First-principles data

Cu3Ni (space group R-3m, #166)
functional: r²SCAN
lowest q = 0 optical phonon frequency ν_opt (minus sign if imaginary): 24.35 1/cm

I4In2Sn (space group C2/m, #12)
functional: GGA-PBEsol
lowest q = 0 optical phonon frequency ν_opt (minus sign if imaginary): 29.63 1/cm
average ε∞: 6.947
n∞ (orientational average): 2.636